B at the Σ5 (310)[001] symmetric tilt grain boundary in bcc W, interstitial, 6.3 solute atoms per nm² by PBEsol+SOC + Landauer transport (remark: the same calculation in r2SCAN missed its lab check on pure metals' clean boundaries; the solute changed the boundary's structure; may not be converged) -> specific resistance added to the clean boundary's 1 fΩ m², specific resistance 2.24 fΩ m², mean electron reflection probability 64.4 %, Landauer conductance per area 0.2870 ×10¹⁵ S/m²
Ru at the Σ = 9 (221)[1-10] symmetric tilt grain boundary in fcc Ir, Ir-site substitution, solute areal density 1.13 nm⁻² by LAK + Landauer transport (remark: the same calculation in r2SCAN missed its lab check on pure metals' clean boundaries; may not be converged) -> specific resistance added to the clean boundary's 0.011 fΩ m², specific resistance 0.685 fΩ m², mean electron reflection probability 56.9 %, Landauer conductance per area 0.8298 ×10¹⁵ S/m²